Crystal, Space group, Theory, Volume [A^3/atom]
Ti4Ge7TcF32, P1, r2SCAN+U+rVV10, 14